Computed values

crystal	functional	remark	zero-frequency dielectric constant
a-Sb33Te52Se15	r2SCAN	a learned potential made the glass	41.885
a-Hf0.75Y0.2Si0.05O1.051N0.566	r2SCAN	a learned potential made the glass	23.047
amorphous 71ZrO2·15SiO2·14TiO2	r2SCAN	a learned potential made the glass	20.009
amorphous 63ZrO2·37ZnO	r2SCAN	a learned potential made the glass	20.437
amorphous Hf53Zr32Ti15 oxide	r2SCAN	a learned potential made the glass	23.459
a-Zr0.67Y0.26Si0.07O1.014N0.571	r2SCAN	a learned potential made the glass	25.905
amorphous 85.1ZnO·10.3Al2O3·4.6In2O3	r2SCAN	a learned potential made the glass	10.942
amorphous 59.1Ta2O5·14.8Ga2O3·26.1GeO2	r2SCAN	a learned potential made the glass	14.342
amorphous 42.9In2O3·34.3SnO2·22.9SiO2	r2SCAN	a learned potential made the glass	12.879
amorphous 60.5SiO2·36.9MgO·2.6Al2O3	r2SCAN	a learned potential made the glass	6.195
amorphous 62.9SiO2·15.1Al2O3·10.7B2O3·11.3MgO	r2SCAN	a learned potential made the glass	5.344
amorphous Zn39Sn33Ge28 oxide	r2SCAN	a learned potential made the glass	12.686